{"formula": "Pt5Mg6", "sg": "Cmmm", "xc": "DFT (r2SCAN)", "free-carrier plasma energy without interband screening [eV]": 5.37, "smallest principal value of unscreened ħω_p [eV]": 3.86, "ħω of the lowest plasmon [eV]": 15.38, "LSPR quality factor −ε′/ε″ (λ = 633 nm)": 0.76, "fraction of incident sunlight absorbed by an opaque specimen [%]": 29, "T_vis of a 10 nm film [%]": 32}
{"formula": "Mn5CrTi2B2", "sg": "P4/mbm", "xc": "DFT (r2SCAN)", "incompressibility [GPa]": 135}
{"formula": "Bi3Ag2Sr3", "sg": "Cmcm", "xc": "r2SCAN+rVV10", "free-carrier plasma energy without interband screening [eV]": 1.96, "smallest principal value of unscreened ħω_p [eV]": 1.77, "ħω of the lowest plasmon [eV]": 11.45, "fraction of incident sunlight absorbed by an opaque specimen [%]": 59, "T_vis of a 10 nm film [%]": 31, "width of the energy range where the principal components of Re ε differ in sign [eV]": 0.00}
{"formula": "AgCaSbTe3", "sg": "P21/m", "xc": "r2SCAN+rVV10", "incompressibility [GPa]": 38}